low quartz (SiO$_2$), $\mathrm{As_{Si}}$-$\mathrm{Mg_{Si}}$, net charge -1 e by DFT (r2SCAN) => q$_{Bader}$(O) for one atom 0.8 Å from the defect center -1.15 e, q$_{Bader}$(O) for one atom 2.3 Å from the defect center -1.58 e, q$_{Bader}$(O) for one atom 2.4 Å from the defect center -1.36 e, Bader charge of one O atom 2.8 Å from the defect center (lower value of the 2 types at that distance) -1.58 e, Bader charge of one O atom 2.8 Å from the defect center (higher value of the 2 types at that distance) -1.36 e, Bader charge of one O atom 3.0 Å from the defect center (lower value of the 2 types at that distance) -1.58 e
m-HfO$_2$, $\mathrm{Al_{Hf}}$-$\mathrm{H_{i}}$, net charge 0 e by DFT (r2SCAN) => q$_{Bader}$(O) for one atom 1.3 Å from the defect center -1.40 e, q$_{Bader}$(O) for one atom 1.6 Å from the defect center -1.40 e, average Bader charge of 2 O atoms 2.3 Å from the defect center -1.40 e, q$_{Bader}$(O) for one atom 2.7 Å from the defect center -1.44 e, q$_{Bader}$(O) for one atom 2.8 Å from the defect center -1.30 e, q$_{Bader}$(O) for one atom 2.9 Å from the defect center -1.43 e
hydroxyl-terminated α-Al$_2$O$_3$(0001) at a bridging OH coverage of 15.3 nm⁻², surface O atom (bonded to 2 Al, and to Hf of the adsorbate; level with the adsorbate-free surface's top heavy atom; one of 3 alike) beside the adsorbed product of the step O-H* + (O)2HfCl2* → (O)3HfCl* + HCl (earlier: HfCl4 binds at O-H and loses Cl as HCl, then the grafted group loses Cl as HCl to another O-H), coverage = 0.73/nm2 by r²SCAN on r²SCAN+rVV10 geometries (remark: the product may have lower forms) => ground-state Bader charge of O -1.44 e, net Bader charge of the core-ionized oxygen atom, core-hole charge included -0.84 e, initial-state O 1s CLS range over like atoms (max − min) 0.23 eV